Calculated properties

Compound & Space group & System & Theory & Remark & Result \\
\hline
FrLiHgSe$_2$ & I$\bar{4}$m2 & - & PET-MAD-S 1.6 (machine-learned potential) & - & bulk modulus 25 GPa \\
Fe$_6$Cu$_3$PdNi$_2$ & P4/mmm & - & BLYP & - & calculated band gap 0.0 eV \\
Al$_5$S$_6$ & C2/m & - & PET-OMat-S (machine-learned potential) & without LO-TO splitting & highest zone-center phonon frequency 387 cm-1 \\
Rb4HClBr2 & P2/m & - & r2SCAN-L & - & formation energy -1.6 eV/atom \\
Ti$_5$Pt & Cmmm & +3% [010] uniaxial strain, lateral dimensions fixed & r2SCAN meta-GGA & - & density of states within about 0.2 eV of the Fermi level 1.115 states/eV per atom; energy relative to the unstrained cell 8.126 meV/atom; uniaxial stress, positive in tension 6.232 GPa \\
HfVS$_3$Te & P3m1 & +1.5% equibiaxial strain in (0001) & HSE06 hybrid DFT & doubtful: the k-mesh, or the interpolation on it, may be too coarse & largest spin moment on one atom 1.748 μB \\
PbCd$_2$ZnSe$_4$ & Cm & - & r2SCAN meta-GGA & - & formation energy -0.7 eV/atom \\
Ge3N & Cmmm & - & rev-vdW-DF2 & without LO-TO splitting & highest zone-center phonon frequency 2389 cm-1 \\
GdIn$_4$ & P2$_1$/m & - & DFT (PBEsol) & - & bulk modulus 56 GPa \\
AgSi$_2$AsP$_2$ & Cc & - & DFT (PBEsol) & - & hole mass (harmonic mean over directions) 0.216 m_e \\
Ag$_2$CuInS$_4$ & I$\bar{4}$2m & - & PET-OMat-S (machine-learned potential) & - & shear modulus (Hill average) 13.16 GPa; Young's modulus (Hill average) 36.83 GPa; elastic constant C11 66.60 GPa; elastic constant C12 56.21 GPa; elastic constant C13 57.47 GPa; elastic constant C33 80.24 GPa \\
Sc4TiCd5 & P4/mmm & -0.5% biaxial strain in the (110) plane & r2SCAN meta-GGA & - & calculated band gap 0.0 eV \\